Crystal  Space group  Theory  Energy barrier for interlayer sliding [meV Å⁻²]  Sliding barrier ΔE_slide (larger value if there are two inequivalent gaps) [meV Å⁻²]
claudetite (As2O3)  P21/c  r²SCAN+D3  5.00  5.00